Zr3TiSi4 (space group Pm), Al substituting for Si (site 2 of 4), 1 in 16 by r2SCAN -> unit-cell edge length a 5.267 Å, length of lattice vector b 3.761 Å, c-axis lattice parameter 6.913 Å, mean dopant-site bond length (CN = 9) 2.727 Å, relative change in volume per atom 0.742 %
InAl2Sb2As (space group P3m1) by PBEsol -> unit-cell edge length a 4.347 Å, c-axis lattice parameter 10.59 Å
IrCo4 (space group C2/m) by SevenNet-l3i5 (machine-learned potential) -> heat of formation 0.0 eV atom⁻¹
Sr2Pb2Bi2AsCl3 (space group Cm) by LDA (remark: doubtful: the gap is so narrow that the bands may be inverted) -> electron effective mass m* 0.22 m₀